First-principles data

rhombohedral W$_3$Cr$_3$Ge$_2$ (R32) (at the lattice parameters of V$_3$Cr$_3$Ge$_2$) was studied in r2SCAN+rVV10, where its electronic DOS in a window of about ±0.2 eV centered on the Fermi energy equals 0.525 states/eV per atom.